Calculated properties

We ran PBEsol on LiBi [P4/mmm] (remark: not checked against measurements) and found that its Fermi surface area summed over both spins is 31.3 Å⁻², its mean Fermi velocity is 14.8 ×10⁵ m/s and its density of states at the Fermi level is 0.319 states/(eV atom).

We ran LAK on r²SCAN geometries on an O atom (bonded to 2 In, 1 Ga and 1 Zn at 1.93 to 2.24 Å) in amorphous phase of InGaZnO4 (3 K/ps quench) (defect-free, melt-quenched sample 7) (remark: such values missed their lab check; a learned potential made the glass) and found that its quadrupole coupling C_Q of ¹⁷O is 3.04 MHz.

When a Cl interstitial defect (Cl_i) in Al7InN8 [Cm] (alloy with an ordered atomic arrangement) is calculated with r²SCAN with HSE06 band edges (remark: a lower state may be missing; not converged with the cell's size; the host's gap may be too narrow), the transition level above valence band (+1/0) is 3.03 eV, the transition level below conduction band (+1/0) is 1.50 eV, the transition level above valence band (0/-1) is 3.33 eV and the transition level below conduction band (0/-1) is 1.20 eV.

We ran r²SCAN+rVV10 on the reaction O-H* + Hf(MeCp)2Me(OMe) → O-Hf(MeCp)2(OMe)* + CH4 (Hf(MeCp)2Me(OMe) = methoxo(methyl)bis(methylcyclopentadienyl)hafnium) on hydroxylated m-ZrO2(-111) with 4.5 bridging OH/nm² (in-plane cell area 1.33 nm²) (remark: this method missed its lab check on barriers; other bonds change too) and found that its transition-state energy (relative to the separated reactants) is -0.94 eV.

We ran harmonic transition-state theory on rev-vdW-DF2 on the reaction Al(hfac)(CH3)2* → Al(hfac)(CH3)* + CH3* on Rh(111) (hfac: hexafluoroacetylacetonate) (remark: this method missed its lab check on barriers; a bond is so stretched that an adsorbate may be little more than its pieces; the barrier may be far too high, as the path may not begin at the reactant's lowest pose; the path may not begin at the reactant's pose) and found that its log10 of the forward rate constant in s⁻¹ (200 °C) is 8.3, its log10 of the forward rate constant in s⁻¹ (300 °C) is 9.0 and its log10 of the forward rate constant in s⁻¹ (400 °C) is 9.5.

When the gas-phase dissociative electron attachment e⁻ + tBu → CMe2⁻ + CH3 (parent molecule: tert-butyl radical) is calculated with r²SCAN-D4//ωB97X-D3(BJ) (remark: not checked against measurements), the thermochemical threshold energy at 0 K is 3.57 eV.

We ran LDA on wurtzite AlN with Sc on 25% of the cation sites ((0001) film at +2% biaxial strain, one quasi-random Al36Sc12N48 cell) (remark: not checked against measurements) and found that its static permittivity perpendicular to c (at fixed strain) is 9.68 and its static permittivity along c (at fixed strain) is 14.35.

When gaseous SnMe(NMe2) (name: (dimethylamido)(methyl)tin) is calculated with B2GP-PLYP-D3(BJ)//ωB97X-D3(BJ) (remark: not checked against measurements), the vertical ionization energy is 7.97 eV, the adiabatic ionization energy is 7.52 eV, the vertical electron affinity is 0.16 eV, the adiabatic electron affinity is 0.38 eV and the anion vertical detachment energy is 0.63 eV.

We ran PBEsol on the band of the C-H stretch of CH3 bonded to N (mixed with the antisymmetric C-H stretch of CH3 bonded to N; the 2nd highest in wavenumber of 3 such; 3 modes per cell) at the reacting site after the step N-H* + Hf(NMe2)4 → N-Hf(NMe2)3* + HNMe2 on β-Si3N4(0001) (NH2: 6.0 nm⁻², NH: 6.0 nm⁻²) (1.5 nm² per periodic cell) (remark: such values missed their lab check in r2SCAN+rVV10; the product may have lower forms) and found that its harmonic wavenumber (intensity-weighted mean) is 2874 cm-1.

We ran PBE0-D3(BJ)//ωB97X-D3(BJ) on gaseous MoCl5 (name: molybdenum pentachloride) (remark: not checked against measurements) and found that its vertical ionization energy is 9.25 eV, its adiabatic ionization energy is 9.17 eV, its vertical electron affinity is 3.75 eV, its adiabatic electron affinity is 4.10 eV and its anion vertical detachment energy is 4.24 eV.

When gaseous NbFCl⁺ (triplet, cation of: chlorofluoroniobium) is calculated with r²SCAN-D4//ωB97X-D3(BJ) (remark: the singlet is spin-contaminated, so the true gap is probably about twice this), the electronic energy of the singlet relative to the triplet is 0.18 eV.

We ran r²SCAN on an In atom (bonded to 6 O; 3.85 Å from the defect) at interstitial H (charge -1; as a hydroxyl; nearest metals Zn at 2.4 Å, In at 2.6 Å, In at 2.6 Å, In at 3.0 Å and In at 3.0 Å) in amorphous phase of In-Ga-Zn-O with 4:2:3 cation stoichiometry (remark: such values missed their lab check, which had only other elements; a learned potential made the glass; it may ionize in a larger cell; metals trap two of the electrons, and in HSE06 such forms are almost never as stable as charge +1; includes a lasting rearrangement of the glass) and found that its quadrupole coupling C_Q of ¹¹⁵In is -226 MHz and its field-gradient asymmetry η is 0.65.